Computed values

Q: What does scalar-relativistic Hartree-Fock give for an isolated pair of neutral Pd and Sn atoms (lowest electronic state found, relative to the separate atoms) (remark: not checked against measurements)?
A: The interaction energy at a separation of 0.8 Å is 643.6 eV, the interaction energy at a separation of 0.9 Å is 405.7 eV, the interaction energy at a separation of 1 Å is 262.1 eV, the interaction energy at a separation of 1.1 Å is 171.7 eV, the interaction energy at a separation of 1.2 Å is 112.6 eV and the interaction energy at a separation of 1.3 Å is 72.76 eV.